First-principles data

| compound | space group | system | functional | remark | result |
|---|---|---|---|---|---|
| YAg5Sb | P4/mmm | - | DFT (LDA) | - | density of electronic states g(E) within roughly 0.2 eV on either side of the Fermi level 0.513 states/eV per atom |
| WTeCl4 | P-1, no. 2 | - | rVV10 | doubtful | hole effective mass m_h* harmonically averaged over directions 1.431 m_0 |
| Mn2N | Pnnm | - | DFT-r2SCAN | - | magnetization M 1.67 μB per atom |
| Zn2PdBaGe | Imm2, no. 44 | at 2 GPa | DFT-PBEsol | without LO-TO splitting | highest optical phonon frequency at Γ 210 cm⁻¹ |
| RhIr2ScB2 | Cmmm, no. 65 | - | DFT (LDA) | - | density of electronic states g(E) within roughly 0.2 eV on either side of the Fermi level 0.465 states/eV per atom |
| LaCa | P4/nmm, no. 129 | - | DFT-PBEsol | - | lattice parameter a 3.716 Å; c 10.82 Å; calculated density 3.977 g/cm³; mean nearest-neighbour (NN) spacing 3.629 Å |
| AlLa2Si | Pmc21, no. 26 | - | DFT-PBEsol | - | bulk modulus B_0 60 GPa |
| Ge2BiSbSe5 | Cm, no. 8 | under uniaxial strain of +1% in the [100] direction | GW (G0W0@HSE06) | - | calculated E_g (direct) 0.602 eV |
| PtV2 | Fmmm, no. 69 | - | rev-vdW-DF2 | - | density of electronic states g(E) within roughly 0.2 eV on either side of the Fermi level 1.212 states/eV per atom; average v_F 2.781 10⁵ m/s |
| Cs3H2F | Immm, no. 71 | - | DFT-HSE06 | - | calculated E_g (direct) 3.782 eV |
| ZrLi2RbKTe4 | P2, no. 3 | - | PET-OMAD-S (machine-learned potential) | - | bulk modulus B_0 15 GPa |
| InAl2P2Sb | P3m1 | +1.2% biaxial strain in the (0001) plane | DFT-r2SCAN | - | mean atomic volume 25.3 Å³ per atom |